First-principles data

Task: estimate the DFT (PBEsol) result for a neutral vacant nitrogen site (site 4 of 4) in Y6ScGaN8 [R-3m, rhombohedral] (48-atom host supercell, chemical potentials taken from the elemental phases).
Answer: energy of formation 3.29 eV

Q: What does SevenNet-l3i5 (machine-learned potential) give for a neutral copper interstitial in ScPbIO6 [P312, trigonal] (27-atom host supercell, chemical potentials taken from the elemental phases)?
A: The energy of formation is 0.79 eV.

Q: What does hybrid DFT (HSE06) give for neutral interstitial aluminum in La2AlSi [Amm2, orthorhombic] (48-atom host supercell, chemical potentials taken from the elemental phases) (remark: doubtful: it includes the strain energy of another functional's geometry)?
A: The energy of formation is 2.07 eV.

Q: What does N12 give for neutral interstitial oxygen in Ag3MnP2O8 [P-1, triclinic] (42-atom host supercell, chemical potentials taken from the elemental phases) (remark: doubtful: it includes the strain energy of another functional's geometry)?
A: The energy of formation is 1.93 eV.

Q: What does TM give for a neutral vacant zinc site in CdHgZn2Se4 [Pmm2, orthorhombic] (32-atom host supercell, chemical potentials taken from the elemental phases) (remark: doubtful: it includes the strain energy of another functional's geometry)?
A: The energy of formation is 2.87 eV.

Task: estimate the PET-OMat-S (machine-learned potential) result for a neutral molybdenum-on-titanium antisite (12-fold site) in Ti3WMo2B4 [Amm2, orthorhombic] (30-atom host supercell, chemical potentials taken from the elemental phases).
Answer: energy of formation 0.70 eV

Q: What does DFT (r2SCAN) give for a neutral vacant silicon site (5-fold site) in Ca2Pt4SnSi3 [P-4m2, tetragonal] (30-atom host supercell, chemical potentials taken from the elemental phases)?
A: The energy of formation is 2.20 eV.

Task: estimate the hybrid DFT (HSE06) result for a neutral vacant chlorine site (site 1 of 3) in Cs2AgCl3 [Pnma, orthorhombic] (48-atom host supercell, chemical potentials taken from the elemental phases).
Answer: energy of formation 3.72 eV

Task: estimate the MACE-MPA-0 (machine-learned potential) result for a neutral vacant titanium site in Hf2TiZrO8 [I-4, tetragonal] (48-atom host supercell, chemical potentials taken from the elemental phases).
Answer: energy of formation 14.34 eV

Q: What does hybrid DFT (HSE06) give for a neutral vacant nitrogen site (site 2 of 4) in Ba2NbN3 [C2/c, monoclinic] (24-atom host supercell, chemical potentials taken from the elemental phases) (remark: doubtful: it includes the strain energy of another functional's geometry)?
A: The energy of formation is 3.49 eV.

Q: What does hybrid DFT (HSE06) give for neutral interstitial selenium in Pb8S5Se3 [Pmm2, orthorhombic] (32-atom host supercell, chemical potentials taken from the elemental phases) (remark: doubtful: it includes the strain energy of another functional's geometry)?
A: The energy of formation is 1.54 eV.

Q: What does HSE06+D3(BJ) give for a neutral Te vacancy (site 5 of 9) in Bi5SbTe9 [P3m1] (45-atom cell, from the pure elements) (remark: doubtful: it includes the strain energy of another functional's geometry)?
A: The energy of formation is 2.45 eV.

Task: estimate the DFT (PBEsol) result for a neutral vacant sulfur site (site 1 of 2) in Cd6S4SeTe [R3, rhombohedral] (24-atom host supercell, chemical potentials taken from the elemental phases).
Answer: energy of formation 2.66 eV

Task: estimate the DFT (r2SCAN) result for neutral interstitial magnesium in Mg3ZnAl3Ge2 [P31m, trigonal] (27-atom host supercell, chemical potentials taken from the elemental phases).
Answer: energy of formation 3.12 eV

Task: estimate the hybrid DFT (HSE06) result for a neutral vacant platinum site in Pt3Pd3Zn [P6_3/m, hexagonal] (28-atom host supercell, chemical potentials taken from the elemental phases) (remark: doubtful: it includes the strain energy of another functional's geometry).
Answer: energy of formation 0.97 eV

Q: What does r2SCAN+SOC give for a neutral vacant ruthenium site in Ta3NbW2Ru2 [Pmm2, orthorhombic] (32-atom host supercell, chemical potentials taken from the elemental phases) (remark: doubtful: it includes the strain energy of another functional's geometry)?
A: The energy of formation is 2.74 eV.

Q: What does MACE-MPA-0 (machine-learned potential) give for a neutral calcium-on-antimony antisite (3-fold site) in CaSb3 [C2/m, monoclinic] (in the antimony-rich limit, using a cell of 32 atoms)?
A: The energy of formation is 0.77 eV.

Q: What does DFT (LDA) give for a neutral arsenic-on-gold antisite in CaAuAs [P6_3mc, hexagonal] (24-atom host supercell, chemical potentials taken from the elemental phases) (remark: doubtful: it includes the strain energy of another functional's geometry)?
A: The energy of formation is 1.45 eV.

Q: What does r2SCAN+rVV10 give for a neutral vacant niobium site (8-fold site) in Ta3Nb4Fe [P4/mmm, tetragonal] (32-atom host supercell, chemical potentials taken from the elemental phases) (remark: doubtful: it includes the strain energy of another functional's geometry)?
A: The energy of formation is 3.45 eV.

Q: What does DFT (LDA) give for a neutral I-on-Te antisite in Cs2TeCl4I2 [I4/mmm] (36-atom cell, from the pure elements) (remark: doubtful: it includes the strain energy of another functional's geometry)?
A: The energy of formation is 1.94 eV.

Q: What does DFT (r2SCAN) give for a neutral platinum-on-lanthanum antisite in LaPt4Zn2Al [R-3m, rhombohedral] (32-atom host supercell, chemical potentials taken from the elemental phases)?
A: The energy of formation is 4.32 eV.

Task: estimate the r2SCAN-L result for a neutral helium interstitial in Ta4CoSi [P4/mcc, tetragonal] (24-atom host supercell, chemical potentials taken from the elemental phases) (remark: doubtful: it includes the strain energy of another functional's geometry).
Answer: energy of formation 3.89 eV

Task: estimate the TM result for a neutral vacant sulfur site (site 2 of 3) in NaAlP2S6 [Fdd2, orthorhombic] (40-atom host supercell, chemical potentials taken from the elemental phases) (remark: doubtful: it includes the strain energy of another functional's geometry).
Answer: energy of formation 1.67 eV

Task: estimate the rev-vdW-DF2 result for a neutral Al-on-In antisite in BeInAlSe4 [I-4] (56-atom cell, from the pure elements) (remark: doubtful: it includes the strain energy of another functional's geometry).
Answer: energy of formation -0.88 eV